Simulation summary

layered alpha-LiAlO2, -1.2% (0001) biaxial strain by PBEsol (remark: without LO-TO splitting) → highest Γ-point phonon frequency 729 1/cm
GaN, 2D sheet by r2SCAN (remark: without LO-TO splitting) → highest Γ-point phonon frequency 733 1/cm
GaSe, 2D sheet, uniaxial strain of +0.5% parallel to the shortest primitive vector by LDA (remark: without LO-TO splitting) → highest Γ-point phonon frequency 315 1/cm
BaCaZrTiO6 (F-43m), cell parameters taken from BaSrZrTiO6 by PBEsol (remark: without LO-TO splitting) → highest Γ-point phonon frequency 807 1/cm
ScB4As5 (R3m) by PET-OMat-S (machine-learned potential) (remark: without LO-TO splitting) → highest Γ-point phonon frequency 680 1/cm
Li3TaNb2O9 (Cm) by MACE-MPA-0+D3(BJ) (machine-learned potential) (remark: without LO-TO splitting) → highest Γ-point phonon frequency 904 1/cm
MoWN2 (Pmm2) by PET-OMat-S (machine-learned potential) (remark: without LO-TO splitting) → highest Γ-point phonon frequency 587 1/cm
CdZn7S6Te2 (P3m1) by PET-OMAD-S (machine-learned potential) (remark: without LO-TO splitting) → highest Γ-point phonon frequency 334 1/cm